Q: What does MACE-MPA-0 (machine-learned potential) give for a neutral vacancy on the Ag sublattice (site 3 of 3) in orthorhombic Ag3Au4Bi (Pmma) (32 atoms per supercell, pure elements as reference) (remark: doubtful: the cell, or its vacuum, may be too small for this result)?
A: The formation energy is 0.3 eV.

Q: What does HSE06 give for a neutral Ba vacancy in BaPdP (P-6m2) (24-atom cell, from the pure elements) (remark: doubtful: it includes the strain energy of another functional's geometry)?
A: The formation energy is 4.5 eV.

Q: What does LDA give for a neutral vacancy on the Se sublattice (site 5 of 9) in triclinic SSe9Sn3Ta2 (P1) (30 atoms per supercell, pure elements as reference) (remark: doubtful: it includes the strain energy of another functional's geometry)?
A: The formation energy is 1.5 eV.

Q: What does PBEsol give for a neutral Zn-on-Pd antisite (next to 4 Pd, 4 Ti and 6 Zn) in TiPd2Zn3 (P4mm) (24-atom cell, from the pure elements)?
A: The formation energy is 1.2 eV.

Q: What does r²SCAN+rVV10 give for a neutral vacancy on the Sc sublattice in cubic Mn4ScTi (F-43m) (24 atoms per supercell, pure elements as reference) (remark: doubtful)?
A: The formation energy is 3.8 eV.

Task: estimate the HSE06 result for a neutral vacancy on the Te sublattice (site 1 of 6) in monoclinic Mo3S2Te6W (Cm) (24 atoms per supercell, pure elements as reference) (remark: doubtful: it includes the strain energy of another functional's geometry).
Answer: formation energy 2.6 eV

Q: What does r2SCAN give for a neutral vacancy on the Ga sublattice (site 2 of 2) in tetragonal AgGa2LiS4 (I-4) (32 atoms per supercell, pure elements as reference)?
A: The formation energy is 5.5 eV.

Q: What does r2SCAN give for a neutral Cr-on-Mn antisite (site 1 of 2) in Mn2CrGeS6 (R3) (30-atom cell, from the pure elements) (remark: doubtful)?
A: The formation energy is -0.3 eV.

Task: estimate the PBEsol result for a neutral vacancy on the Zn sublattice in cubic HfRhScZn (F-43m) (32 atoms per supercell, pure elements as reference).
Answer: formation energy 1.0 eV

Task: estimate the mBEEF result for a neutral Ni vacancy (site 1 of 5) in CrNi14Ga (P4/mmm) (32-atom cell, from the pure elements) (remark: doubtful: it includes the strain energy of another functional's geometry).
Answer: formation energy 1.5 eV

Q: What does HSE06 give for a neutral vacancy on the P sublattice (next to 1 Al and 3 In) in orthorhombic AlIn2P3 (C222) (24 atoms per supercell, pure elements as reference) (remark: doubtful: it includes the strain energy of another functional's geometry)?
A: The formation energy is 3.2 eV.

Task: estimate the PBEsol result for a neutral vacancy on the S sublattice (site 4 of 4) in monoclinic GeKLaS4 (P21) (28 atoms per supercell, pure elements as reference).
Answer: formation energy 1.7 eV